Computed values

* AuKNa4Sb2 (space group R-3m): SevenNet-0+D3(BJ) (machine-learned potential) (remark: without LO-TO splitting) top zone-centre optical mode 185 cm-1
* N3Ti2Zr (space group Immm), +1% biaxial strain in the (001) plane, other dimensions held: r2SCAN density of electronic states g(E) within roughly 0.2 eV on either side of the Fermi level 0.424 states/eV per atom, strain energy 4.144 meV/atom, average in-plane stress (σ_xx + σ_yy)/2 (tensile > 0) 6.448 GPa
* CuMgZn (space group Imma): PBEsol density of electronic states g(E) within roughly 0.2 eV on either side of the Fermi level 0.231 states/eV per atom
* ordered MoZrSe1.5Te2.5, isolated sheet: PBE+D3(BJ) mean NN distance 2.701 Å, z_max − z_min of the atomic positions 10.37 Å, unit-cell parameter a 3.589 Å, lattice constant b 6.171 Å, average of the 8 shortest interatomic distances from the Zr site 2.977 Å
* Co7Ge6Hf4 (space group Im-3m), +2.4% biaxial strain in the (110) plane, other dimensions held: PBE (remark: doubtful: the average over energy may be far from the value at the Fermi level itself, and can even change the other way) density of electronic states g(E) within roughly 0.4 eV on either side of the Fermi level 0.486 states/eV per atom
* AlAs2In2N (space group P3m1), at 4.5 GPa: PBE density of electronic states g(E) within roughly 0.2 eV on either side of the Fermi level 0.160 states/eV per atom
* Ru2TaTi (space group P4/mmm), -0.5% biaxial strain in the (001) plane: r2SCAN (remark: doubtful: the average over energy may be far from the value at the Fermi level itself, and can even change the other way) density of electronic states g(E) within roughly 0.2 eV on either side of the Fermi level 0.726 states/eV per atom
* rutile TiO2 (space group P42/mnm): GW (G0W0@PBE) theoretical band gap 3.15 eV [lab value: band gap = 3.0 eV (rutile, direct)]
* ordered Mg0.4Zn0.6Se0.2Te0.8 (space group R3m): PBE theoretical band gap 0.61 eV
* CsNi2F7 (space group Cmmm): PBE+U unit-cell parameter a 6.376 Å, lattice constant b 12.88 Å, lattice constant c 3.833 Å
* Mn4N4Sn (space group P-43m), on the lattice of Cu4SnN4: PBEsol (remark: doubtful) density of electronic states g(E) within roughly 0.2 eV on either side of the Fermi level 0.657 states/eV per atom, DOS spin polarization near E_F 30.65 %, max. atomic spin moment m_s 2.555 μB
* InAl3O6 (space group R3), +3% biaxial strain in the (11-20) plane: PBEsol cell volume per atom 9.9 Å^3/atom
* BiFeTe2Zr2 (space group P-4m2), +3% biaxial strain in the (001) plane, other dimensions held: PBEsol magnetic moment 0.35 Bohr magnetons per atom
* cubic NZr: PBE enthalpy of formation -1.81 eV per atom [lab value: formation enthalpy = -368.2 kJ/mol, or -1.908 eV/atom (cubic, 298 K)]
* Al2InSb3 (space group P3m1): HSE06@PBE theoretical min. direct gap 1.370 eV
* ordered RuGe0.25Si0.75 (space group R3), +1.2% uniaxial strain along [0001]: LDA theoretical min. direct gap 0.241 eV
* TaTe2, sheet: PBE (remark: without LO-TO splitting) top zone-centre optical mode 215 cm-1
* hexagonal BN, +0.75% uniaxial strain along [1-100]: rVV10 effective mass of electrons 0.55 mₑ
* AgAlCu (space group P3m1), +2.4% uniaxial strain along [0001]: PBEsol strain averaged over the two transverse directions -0.645 %
* rock-salt VN (space group Fm-3m): revPBE density of electronic states g(E) within roughly 0.2 eV on either side of the Fermi level 0.831 states/eV per atom, average Fermi velocity 4.445 10⁵ m/s
* TiSiO4 (space group Cmmm), on the lattice of SnSiO4: r2SCAN+rVV10 theoretical min. direct gap 1.433 eV
* Hg4PbSe5 (space group Imm2): vdW-DF2 (remark: doubtful) effective mass of electrons 0.32 mₑ
* Cl6TaZr (space group Fm-3m): PBE Poisson's ratio (Voigt–Reuss–Hill average) 0.304, polycrystalline longitudinal sound velocity 5.221 km s⁻¹, S-wave velocity of the polycrystalline material 2.771 km s⁻¹, Debye temperature from elastic wave velocities 298.5 K
* Ta2WN3 (space group P-62m): PBEsol enthalpy of formation -1.04 eV per atom
* In2S3 (space group R-3c), +2.4% biaxial strain in the (0001) plane, other dimensions held: PBE theoretical band gap 0.00 eV [lab value: unstrained In2S3 (β, I41/amd): band gap = 2.0 eV (direct)]
* O6PbSr2Ti (space group Fm-3m), on the lattice of Ba2TiPbO6: HSE06 theoretical min. direct gap 2.934 eV
* TaAl2 (space group Cmmm): PBE density of electronic states g(E) within roughly 0.2 eV on either side of the Fermi level 0.432 states/eV per atom
* GaAl2As3 (space group I-4m2), +2% uniaxial strain along [001]: PET-MAD-S 1.6 (machine-learned potential) lowest zone-center optical phonon frequency (negative if imaginary) 85.98 cm-1
* ordered Ge1.5Si1.5N4 (space group Pm): GLLB-SC effective mass of electrons 0.36 mₑ
* NbO4Ru (space group Cmmm): PBEsol unit-cell parameter a 6.490 Å, lattice constant b 6.590 Å, lattice constant c 3.083 Å, crystal density 6.498 g/cm3, mean NN distance 1.994 Å, distance from ruthenium to the closest atom in its first coordination shell 1.988 Å
* Ni3Cu3Al2 (space group R-3m): MACE-MPA-0 (machine-learned potential) (remark: without LO-TO splitting) top zone-centre optical mode 304 cm-1
* BMo2PW2 (space group P21), +1.5% uniaxial strain along [100]: optB88-vdW theoretical band gap 0.00 eV